First-principles data

[GGA-PBEsol] BaIn2O4 (space group Fd-3m): static relative permittivity = 11.2
[r²SCAN] SrLiBi (space group P-6m2): softest optical mode frequency at q = 0 (negative if unstable) = 76.29 1/cm
[SevenNet-0 (machine-learned potential)] Cu5Ge (space group Cmmm): Voigt–Reuss–Hill shear modulus = 21.78 GPa, isotropic Young's modulus in the Voigt–Reuss–Hill (VRH) scheme = 61.77 GPa, polycrystalline Poisson's ratio ν (Hill average) = 0.418, aggregate compressional wave velocity V_P = 4.238 km s⁻¹, polycrystalline shear wave velocity = 1.589 km s⁻¹, Debye temperature (elastic) = 231.2 K
[optB86b-vdW] InAl2AsBi2 (space group P3m1): ΔE_f = 0.00 eV/atom
[rev-vdW-DF2] Ba2ScO3 (space group Immm), ε_[001] = +0.75%, uniaxial: N(E) within ~0.2 eV of E_F = 0.129 states/eV per atom, elastic strain energy = 0.451 meV/atom, axial stress under uniaxial loading (tensile positive) = 0.933 GPa
[HSE] ScCu4ZnAl2 (space group P4/mmm): ΔE_f = -0.25 eV/atom
[HSE] ordered MgS0.25Te0.75 (space group R3m): theoretical minimum direct band gap = 2.663 eV
[PET-OMat-S (machine-learned potential)] SnPbS4 (space group P21/c): ΔE_f = -0.25 eV/atom
[Hartree-Fock] KInW2O8 (space group P-3m1), in the RbInW2O8 lattice: theoretical band gap E_g = 14.09 eV
[PBEsol+DMFT] CsCl-type RuAl, -4.5% [111] uniaxial strain, lateral dimensions fixed: largest persistent d-electron local moment in the paramagnet = 0.119 Bohr magnetons, largest instantaneous d-shell magnetic moment = 1.386 Bohr magnetons, mass enhancement m*/m = 1.188
[SevenNet-l3i5 (machine-learned potential)] CaLaTi2O6 (space group R32) (remark: without LO-TO splitting): ω_max(Γ) = 628 1/cm
[r²SCAN] ordered Ge0.125Si0.875 (space group Pmm2), ε_[001] = +3%, uniaxial: volume = 20.7 Å3/atom
[HSE] In2Al3GaP4Sb2 (space group Cm): theoretical band gap E_g = 0.65 eV
[r²SCAN] NbNi2Zn3 (space group P4/mmm): theoretical band gap E_g = 0.00 eV
[r²SCAN] Au2Al2SeS3 (space group P1): theoretical density = 6.557 g/cm³, mean nearest-neighbour (NN) spacing = 2.354 angstrom, lattice constant a = 3.614 angstrom, cell length b = 6.230 angstrom, cell parameter along the c axis = 7.506 angstrom, avg. distance from S to its 4 NNs = 2.407 angstrom
[GGA-PBEsol] InGa6P7 (space group R3m), at a pressure of 2 GPa (remark: doubtful): static relative permittivity = 12.6